Calculated properties

Calculations on C diffusion along the Σ3(112)[1-10] symmetric tilt GB in bcc W with DFT (r2SCAN) (remark: this method missed its lab check) yield an interstitial C migration energy along [1-10] of 2.50 eV and an interstitial C migration energy along [11-1] of 2.72 eV.